r2SCAN with semicore states gives an In atom (bonded to 5 O at 2.04 to 2.27 Å) in underdense amorphous InGaZnO4 of density 4.75 g/cm³ (undefected host, quenched structure no. 3) (remark: such values missed their lab check, which had only other elements; a learned potential made the glass) a ¹¹⁵In nuclear quadrupole coupling constant (C_Q) of -139 MHz.